When TaW₂Sn (Ama2) is calculated with vdW-DF-cx (remark: doubtful: it includes the strain energy of another functional's geometry), the energy of mixing from W3Sn and Ta3Sn in the Pm-3n structure is -74.34 meV/atom. When Ta₂WSn (Ama2) is calculated with vdW-DF-cx (remark: doubtful: it includes the strain energy of another functional's geometry), the energy of mixing from W3Sn and Ta3Sn in the Pm-3n structure is -78.36 meV/atom.